First-principles data

Calculations on [HfF3(H2O)5]⁺(aq) + F⁻(aq) ⇌ [HfF4(H2O)4](aq) + H2O with LC-ωPBE-D3(BJ)/SMD//B3LYP-D4 with no outer waters (remark: the same calculation in ωB97M-V/SMD missed its lab check; the method's mean absolute error on like measurements is 10.4 log units; a structure keeps a stray imaginary mode) yield a decadic logarithm of the complexation constant at 25 °C of 18.6.
Calculations on an O atom (bonded to 1 In and 2 Ga; 3.14 Å from the defect) at interstitial H (charge +1; as a hydroxyl; nearest metals Ga at 2.6 Å, Ga at 2.6 Å, Ga at 2.7 Å, Ga at 3.1 Å and In at 3.3 Å) in a-In-Ga-O (cation ratio In:Ga = 1:2) with LAK on r2SCAN geometries (remark: such values missed their lab check; a learned potential made the glass; includes a lasting rearrangement of the glass) yield a NQCC C_Q for ¹⁷O of 4.36 MHz.
Calculations on As substituting for O (As_O) in tetragonal barium metatitanate (space group P4mm) (substitutional 1b site bonded to 2 Ti, mean bond length at the site 2.05 Å, chemical-potential limit that minimises the formation energy, μ_As − μ_As(elemental) = -0.18 eV, μ_O − μ_O(elemental) = -4.18 eV) with r2SCAN with HSE06 band edges (remark: the perfect host is probably unstable at 0 K; an unsure finite-size correction; not checked against measurements) yield a defect formation energy at the valence band maximum (q = +7) of -7.54 eV and a defect formation energy at the valence band maximum (q = +6) of -5.96 eV.
Calculations on Sn diffusion along the coincidence interface of Cu(111) with C-terminated 3C-SiC(-1-1-1) (coincidence-site match of 13:9 surface cells, θ = 13.9°, SiC strain -1.4%, -1.4%) with RPBE (remark: the same calculation in r2SCAN missed its lab check; an idealized interface) yield a relative energy of substitutional Sn, referenced to the most stable Sn state there of 0.00 eV and an energy of the Sn–vacancy pair on the Cu lattice sites above the Sn ground-state configuration there of 0.24 eV.
Calculations on a Zn atom (bonded to 4 O; 3.74 Å from the defect) at an O vacancy holding one H (charge +1; as H on metal; the missing O was bonded to 2 Ga and 1 Zn; nearest metals Zn at 1.9 Å, Ga at 2.0 Å, Ga at 2.4 Å, Zn at 3.2 Å and Ga at 3.3 Å) in amorphous Ga-Zn oxide (Ga:Zn = 1:2) with HSE06 on r2SCAN geometries (remark: such values missed their lab check; a learned potential made the glass) yield a ⁶⁷Zn C_Q of 31.8 MHz.
Calculations on (0001)-oriented wurtzite Al0.67Sc0.33N between shorted (111)-oriented platinum electrodes (8 cation monolayers, zigzag cation ordering, fcc Pt electrodes strained to the film's in-plane lattice, abrupt single-domain, electrode metal of the first plane at the top interface swapped for Ru, P pointing from the bottom interface toward the top one) with TASK on r2SCAN+rVV10 geometries (remark: the same calculation in HSE06 missed its lab check) yield an electron barrier Φ_e at the interface with negative bound polarization charge of 2.30 eV, an electron Schottky barrier height with polarization pointing toward the interface of 2.27 eV, a Schottky barrier for holes Φ_Bp (P away from the contact) of 1.63 eV and a hole SBH at the interface on the head side of the polarization vector of 1.66 eV.
With r²SCAN, we obtain for an As dangling bond (backed by one As, one Ga and one In) near the interface of Al2O3 on As-terminated In0.5Ga0.5As(001) (1.3 Å into the In0.5Ga0.5As from interface 1, the upper As-terminated (001) face of In0.5Ga0.5As against Al2O3, total charge 0, reaction: As-H + NH3 → As-NH2 + H2) (remark: one path at one site in one model; may include a change elsewhere in the stack; only H's modes are counted, with one too many at the saddle; not checked against measurements) a vibrational zero-point term in the forward activation barrier for ¹H of -0.058 eV, a ΔE_ZPE‡ (forward, D) of -0.041 eV, a zero-point energy correction to the reverse barrier for hydrogen of 0.109 eV, a ΔE_ZPE,rev (D) of 0.077 eV, a change in reaction energy due to zero-point energy, for hydrogen of -0.166 eV and a zero-point vibrational energy (ZPVE) correction to the energy of reaction, deuterium case of -0.118 eV.
Calculations on the reaction H(g) → H(surface) on H-covered rutile SnO2(110) at 6.2 H/nm², starting from the bare surface (1.29 nm^2 surface supercell) with r2SCAN+rVV10 (remark: not checked against measurements; a rebuilt layer, which a real surface needn't reach; electrons probably enter the slab's conduction band, so it's sensitive to the cell and method; sensitive to the slab's thickness) yield an avg. reaction energy, zero to current coverage of -3.01 eV.
Calculations on the reaction Al(EtCp)(CH3)2* → Al(EtCp)(CH3)* + CH3* on Al-terminated NiAl(100) with harmonic transition-state theory on r2SCAN+rVV10//rev-vdW-DF2 (remark: the same calculation in rev-vdW-DF2 missed its lab check on barriers; an adsorbate's ring lies on the surface, and has nearly left its metal) yield a decadic logarithm of the forward rate coefficient in s⁻¹ at 200 °C of 7.9, a decadic logarithm of the forward rate coefficient in s⁻¹ at 300 °C of 8.8, a decadic logarithm of the forward rate coefficient in s⁻¹ at 400 °C of 9.5 and a common logarithm of the rate constant of the back reaction in s⁻¹ per site, at 300 °C and unit coverages of 6.8.
With r2SCAN on HSE06 geometries, we obtain for Os on Zr's site in monoclinic ZrO2 (space group P21/c) (charge +3, spin 1/2, about C1 symmetry, nucleus: Os with 7 O at 1.82 to 2.20 Å, part of the defect and with the most spin) a N↑ − N↓ in the atom's Voronoi cell of 0.620 electrons.
Calculations on P_Mo at the coincidence interface of tetragonal MoSi2(110) with elemental Ru(0001) (substituting on the most compressed Mo site, solute coverage 1 atom/1.24 nm², coincidence of 7:19 surface cells, twist angle 4.2°, in-plane strain in Ru of 1.6% and 1.3%) with r²SCAN (remark: not checked against measurements; an idealized interface, with no sites tried inside the Ru) yield an impurity segregation energy with respect to a substitutional lattice site in bulk MoSi2 (negative if bound) of -2.97 eV.
With DD-PBE0 on HSE06 geometries, we obtain for Hf substituting for Mg (Hf_Mg) in rock-salt magnesium monoxide (charge 0, spin 1, about C2h symmetry, nucleus: Hf with 6 O at 2.19 to 2.22 Å, part of the defect and with the most spin) (remark: hardly checked against measurements for such a metal; the orbital term is left out, and may be large; the isotropic part lacks core polarization) an isotropic hyperfine coupling constant of ¹⁷⁷Hf of -43.8 MHz and an axial part (A∥ − A_iso)/2 of the ¹⁷⁷Hf hyperfine tensor of 4.53 MHz.